According to BEEF-vdW, substitutional N on the O site (site 1 of 3) in MnNaO4Rb2 (P21/m, #11) (1 of 16 replaced) (remark: doubtful) has a calculated widest gap near the Fermi level of 1.246 eV. According to r2SCAN, Cu2Ga2Se3Te (C2, #5) has a formation energy of -0.5 eV/atom. At the PBEsol level, a (100) film of Fe10Si (about 10 Å thick, with nickel in place of the outermost iron) shows a density of states within about 0.2 eV of the Fermi level of 1.013 states/eV per atom, a spin polarisation near the Fermi level of -23.75 % and a largest spin moment on one atom of 2.789 μB. According to PET-OMat-S+D3(BJ) (machine-learned potential), As3Ge2Mg2Sb (C2, #5) has a transverse speed of sound in a polycrystal of 2.288 km/s and an elastic Debye temperature of 257.1 K. At the vdW-DF-C09 level, substitutional Ir on the Nb site in potassium niobate (Pm, #6) (1 of 6 replaced) shows a net spin moment of the cell of 2 μB and a largest spin moment on one atom of 0.932 μB. At the HSE06 level, Al2Ni2Sc (P4/nmm, #129) (remark: doubtful: it includes the strain energy of another functional's geometry) shows a formation energy of -0.6 eV/atom. At the r2SCAN+D3(BJ)-ATM level, AgBaPdZn (R3m, #160) shows a density of states within about 0.4 eV of the Fermi level of 0.375 states/eV per atom. According to r2SCAN+rVV10, a sheet of BiTe2 (C2/m, #12) (2-layer) has an ionization energy of 4.7 eV.